Calculated properties

According to CCSD(T)//ωB97X-D3(BJ), the gas-phase ion-pair formation e⁻ + Si(NH2)(OMe)3 → Si(OMe)3⁺ + NH2⁻ + e⁻ (remark: not checked against measurements) has a thermochemical threshold Eth(0 K) of 10.26 eV.
According to GGA-PBEsol, titanium atoms randomly occupying aluminum lattice sites in CuAl2 (copper dialuminide) (I4/mcm) (11.9 defects per 100 lattice sites, i.e. 18% of the Al sublattice) has a ρ_calc of 4.78 g/cm³ and a volume dilatation referred to a perfect lattice of as many sites (uncertain by no less than 0.5 percentage points) of -0.2 %.
At the rev-vdW-DF2 with HSE06 band edges level, a cobalt interstitial in ordered Hf0.5Zr0.5O2 (Cmmm) (using elemental reference phases for the atomic chemical potentials) (remark: a lower state may be missing; not checked against measurements) shows an energy of defect formation with the Fermi level at the gap centre of 2.01 eV and a stable charge state q at midgap EF of 1 e.
At the HSE06 ΔSCF level, a Ga atom (bonded to 4 O at 1.82 to 1.92 Å; 3.4 Å from the defect's centre; 4.1 Å into the amorphous InGaZnO4 from the interface) at an O vacancy (charge +2; 2.4 Å into the amorphous InGaZnO4 from the interface) in a stack of amorphous HfO2 film on amorphous InGaZnO4 (remark: atoms' shifts narrowly missed their lab check; one small model of the interface; includes a wider rearrangement of the stack; atoms move off their sites) shows a Ga 2p BE shift vs. the same atom without the defect of 0.58 eV.
According to r²SCAN+rVV10, an O dangling bond (backed by one Si) with added H near the interface of amorphous SiO2 on monolayer MoS2 (0.5 Å from interface 1 on the amorphous SiO2 side) (remark: one site in one model; a lower structure may be missing; the same calculation in HSE06 missed its lab check) has a binding energy (positive if bound) relative to interstitial H 5.1 Å into the amorphous SiO2 (Fermi level at mid-gap of monolayer MoS2) of 3.28 eV and a binding energy (positive if bound) relative to interstitial H 5.1 Å into the amorphous SiO2 (Fermi level at the CBM of monolayer MoS2) of 3.00 eV.
At the PBE0-D3(BJ) on r²SCAN+rVV10 geometries level, the reaction Al-O + HF → Al-F + H-O of one molecule with one Al-O bond in amorphous LaAlO3 network (one typical scissile bond of 1.77 Å, first coordination shell of the attacked Al: 4 O, of the leaving O: 1 Al, 3 La at 98°, 101° and 139° from the bond) (remark: a learned potential made the glass) shows a calculated Eg(Γ) before the molecule arrives of 6.00 eV.
According to rev-vdW-DF2, CO adsorbed on the Ir(211) surface precovered with 5.5 × 10^14 O atoms/cm² (supercell area of 1.09 nm²) (remark: this method missed its lab check on clean surfaces) has an adsorbate binding energy (negative = attractive) of -1.98 eV and a change in E_ads with respect to the pristine surface (positive = less strongly bound) of 0.48 eV.
According to r²SCAN on r²SCAN+rVV10 geometries, a C atom (in CH2In; bonded to 2 H and In) of the adsorbed product of the step O-InMe2* → O-In(CH2)* + CH4 (earlier: InMe3 binds at O-H and loses Me as CH4) on α-cristobalite SiO2(101) with 4.9 single silanols per nm² (coverage 0.61 per nm²) (remark: the product may have lower forms) has an initial-state Bader charge of C (no core hole) of -0.53 e, a Bader charge of C with the core hole (hole charge included) of -1.12 e and an adsorbate Bader electron gain in the core-hole state (overstates charge transfer) of 0.24.
According to ωB97M-V//r²SCAN+rVV10, the reaction O-H* + AlMe2(OiPr) → O-AlMe(OiPr)* + CH4 (first ligand exchange) on mixed OH- and H-terminated Ge(100)-(2×1), one of each on every dimer, OH all on one side of the dimer row (1.28 nm² supercell) (remark: not checked against measurements) has an E_ads of the unreacted molecule (negative = bound) of -1.97 eV, an overall reaction energy, from separated reactants to separated products of -2.05 eV, a reaction energy at the most stable site found, from separated reactants to separated products of -2.69 eV, a reaction energy ΔE, separated reactants → adsorbed products (before desorption) of -2.26 eV and an energy required to desorb the gaseous product of 0.21 eV.
At the r²SCAN with semicore states level, a Zn atom (bonded to 4 O at 1.95 to 2.07 Å) in amorphous In-Ga-Zn-O (In:Ga:Zn = 1:1:4) (melt-quench model no. 6, without defects) (remark: such values missed their lab check; a learned potential made the glass; the sign means little, as η is near 1) shows a ⁶⁷Zn NQCC (C_Q) of -12.7 MHz.
According to HSE, a chlorine atom occupying an oxygen lattice site neighboring a scandium atom occupying a zirconium lattice site in monoclinic zirconia (charge -1, spin 1/2, on the O site with 3 Zr at a mean 2.09 Å, about C1 symmetry, nucleus: Zr with 6 O at 2.11 to 2.28 Å and 1 Cl at 2.44 Å, with the most spin) (remark: hardly checked against measurements for such a metal; much of the isotropic part may be the PAW potential's error; the isotropic part is numerically unsure by about 3 MHz; the orbital term is left out, and may be large; the isotropic part lacks core polarization) has an a_iso(⁹¹Zr) of 59.7 MHz.
At the level of a mean-field microkinetic model on RPBE//rev-vdW-DF2 (worse than guessing on published processes), AB-type Ni-on-Ni(111) thermal ALD (A = Ni(acac)2, B = SiH4) (doses: 10 Pa for 2 s then 100 Pa for 10 s, with 5 s purges, acac: acetylacetonate) (remark: this model missed its lab check; the model has no sink for the precursor's carbon, so any that stays limits growth; no growth of Ni, with solid Si favoured; that may be false, as this functional puts deposition too far uphill) shows a net growth per cycle of nickel at a deposition temperature of 100 °C of 0.00 atoms/nm², a net growth per cycle of nickel at a deposition temperature of 200 °C of 0.00 atoms/nm², a net growth per cycle of nickel at a deposition temperature of 300 °C of 0.00 atoms/nm² and a net growth per cycle of nickel at a deposition temperature of 400 °C of 0.00 atoms/nm².
At the rev-vdW-DF2 level, nitrogen interstitial in the subsurface region of Al3Ti(110) (Al-terminated) (adsorbate density 10.0 N nm⁻² (7/cell), lowest-energy position of the weakest-bound atom for depths from 2.15 to 5 Å, remaining adsorbates on the surface) (remark: the layer reconstructs the surface, and other reconstructions may be lower; a whole plane shifted sideways, so it may depend on the slab's size) shows a signed vertical distance of N above the clean slab's top atoms of -2.51 Å, a shortest N–Al distance of 1.91 Å, a shortest N–Ti distance of 2.04 Å, a nearest-neighbor N–N distance between this atom and the rest of the layer of 3.12 Å and a N Bader charge of -2.29 e.
At the HISS level, an iridium atom occupying a titanium lattice site in tetragonal strontium titanate (overall spin moment 3 μB when the defect charge is +2, 2 μB when it is +1) (remark: depends on the cell's size; may include a distortion of the host itself) shows a ΔQ (+2/+1) of 1.60 amu^½ Å and a largest atomic displacement between the +2 and +1 charge states of 0.08 Å.
At the RPBE//rev-vdW-DF2 level, NH3* → NH2* + H* on Ru(0001) precovered with 1.3 cod nm⁻² (1.59 nm² cell, cod: 1,5-cyclooctadiene) shows an energy barrier for the surface reaction from the adsorbed initial state of 1.31 eV and a reverse barrier height, Eb,rev, from products at infinite separation on the surface of 1.39 eV.
At the RPBE on rescaled r²SCAN geometries level, a free-standing (100) slab, 0.69 nm thick, of NbAs (niobium arsenide) (I4_1md) (4 atomic layers thick, top surface covered by an ordered chlorine overlayer at 2.4 atoms nm⁻², T = 300 K, current ∥ [010]) (remark: not checked against measurements; a slightly lower magnetic state may exist) shows a G_ball/W (ΔEF = -0.2 eV) of 3.17 G₀/nm, a G_ball/W (ΔEF = -0.1 eV) of 2.82 G₀/nm, a G_ball/W (ΔEF = +0.1 eV) of 3.40 G₀/nm and a G_ball/W (ΔEF = +0.2 eV) of 2.76 G₀/nm.
At the RPBE on r²SCAN geometries level, a hafnium atom occupying a titanium lattice site in TiSi (titanium monosilicide) (Pnma) (remark: not checked against measurements) shows a defect formation energy of dissolved Hf, chemical potentials fixed by bulk Hf and bulk Ti of 0.09 eV.
According to G0W0@ωB97X-D3(BJ)//ωB97X-D3(BJ), gaseous TaCl4(SMe) (name: tetrachloro(methanethiolato)tantalum) (remark: not checked against measurements) has a vertical ionization energy from occupied level 7 (counted from the HOMO, degenerate levels as one) of 13.1 eV, a vertical ionization energy from occupied level 8 (counted from the HOMO, degenerate levels as one) of 13.7 eV, a vertical ionization energy from occupied level 9 (counted from the HOMO, degenerate levels as one) of 14.1 eV, a vertical ionization energy from occupied level 10 (counted from the HOMO, degenerate levels as one) of 14.7 eV, a vertical ionization energy from occupied level 11 (counted from the HOMO, degenerate levels as one) of 15.6 eV and a vertical ionization energy from occupied level 12 (counted from the HOMO, degenerate levels as one) of 20.6 eV.
At the optB88-vdW//rev-vdW-DF2 level, the reaction SiH3SiH2* → SiH3* + SiH2* on Ni-terminated δ-Ni2Si(100) (axes b < a < c) precovered with 13.4 Si per nm² (1.05 nm² cell) (remark: the same calculation in rev-vdW-DF2 missed its lab check on clean surfaces' barriers; the surface itself rearranges; the clean surface was searched harder than the layer; the clean surface's value is doubtful) shows a change in apparent activation energy relative to the clean surface, both measured from the gas phase of 2.56 eV.
According to r²SCAN+rVV10, the band of the Si-N stretch of NH2 bonded to Si (mixed with the motion of the slab's own bonds; the higher in wavenumber of 2 such; 2 modes per cell) at the reacting site before the step N-H* + N-Hf(NH2)3* → (N)2Hf(NH2)2* + NH3 (earlier: HfCl4 binds at N-H and loses Cl as HCl, then NH3 replaces the grafted group's Cl with NH2, releasing HCl (three times)) on β-Si3N4(0001) with 6.0 NH2/nm² and 6.0 NH/nm² (1.5 nm² surface cell) (remark: less sure, as it couples to atoms that were held) has a share of the assigned vibration in the band of 57 %.
According to HSE06 ΔSCF on r²SCAN geometries, an O atom (neighbours In at 2.11 Å (which has 5 O), In at 2.17 Å (5 O), In at 2.17 Å (6 O), In at 2.18 Å (6 O)) in amorphous In-Ga-Zn oxide (In:Ga:Zn = 10:1:1) (defect-free, quenched sample 6) (remark: not checked against measurements; a learned potential made the glass) has an O 1s core-level binding energy shift relative to the O average in the defect-free film of 0.31 eV.
According to HSE, K on Mo's site in 2H-MoSe2 (P63/mmc) (remark: this charge state isn't settled) has a nearest-neighbour K–Se distance, charge state +1 of 2.75 Å, an off-center displacement of K (charge state +1) of 0.67 Å, a nearest-neighbour K–Se distance, charge state 0 of 2.75 Å, an off-center displacement of K (charge state 0) of 0.48 Å, a nearest-neighbour K–Se distance, charge state -1 of 2.79 Å and an off-center displacement of K (charge state -1) of 0.04 Å.
At the ωB97M-V/C-PCM//B3LYP-D4 level, Si-N bond breaking in silicon nitride (modeled by the cluster Si(OH)2F-NHSiH3) by an aqueous etchant of HF plus HCl (associative route in 1 M pre-associated etchant with 3 extra explicit solvent waters) (remark: this method missed its lab check) shows a reactant-complex free energy at 25 °C, referenced to the free reactants of 18.7 kJ/mol, a first transition-state free energy referenced to the reactants at infinite separation (silicon–fluorine bond formation, 25 °C) of 29.8 kJ/mol, a free energy ΔG of the reaction intermediate referenced to infinitely separated reactants (adduct, 25 °C) of -23.3 kJ/mol, a ΔG of TS2 vs. separated reactants (Si–N cleavage, 25 °C) of -12.7 kJ/mol and a Gibbs free energy of the product complex relative to the separated reactants at 25 °C of -72.9 kJ/mol.
According to optB86b-vdW on r²SCAN geometries, Ge migration by the vacancy mechanism in NbN (P-6m2) (on N's site, paired with a vacancy of N, rich limits set by the pure elements or spontaneous vacancies, ignoring other compounds) (remark: the same calculation in r2SCAN missed its lab check; a structure wasn't relaxed in its final electronic state; diffusion in real samples may be far faster) has an activation energy for diffusion including vacancy formation in the niobium-rich limit of 5.23 eV and an activation energy for diffusion including vacancy formation in the nitrogen-rich limit of 7.90 eV.